Formula, Symmetry, Theory, Result
monoclinic SnGeO2, "Pc, No. 7", r²SCAN+rVV10, mean distance from Ge to its 3 nearest neighbours 1.919 Å; mean distance from Sn to its 3 nearest neighbours 2.142 Å
Sn3Ge3Cl16, P1, r²SCAN+rVV10, mean distance from Ge to its 3 nearest neighbours 2.289 Å
Ba2Si3Ge, Imm2, PBEsol, mean distance from Ge to its 3 nearest neighbours 2.495 Å
SnPb6GeSe8, Cm, r²SCAN+rVV10, mean distance from Ge to its 3 nearest neighbours 2.543 Å; mean distance from Sn to its 3 nearest neighbours 2.704 Å
orthorhombic PbGe11O16, "C222, No. 21", r²SCAN, mean distance from Ge to its 3 nearest neighbours 1.961 Å
monoclinic Ag4Hg2SiGeS6Te2, "Pm, No. 6", HSE06, mean distance from Ge to its 3 nearest neighbours 2.230 Å; mean distance from Si to its 3 nearest neighbours 2.135 Å